1. Zr2TiS6 (C2/m), sheet, 1 layer: LDA (remark: doubtful: it includes the strain energy of another functional's geometry) E_form -1.55 eV per atom
2. SnAg2BeTe4 (I-42m): PET-MAD-S 1.6 (machine-learned potential) E_form -0.24 eV per atom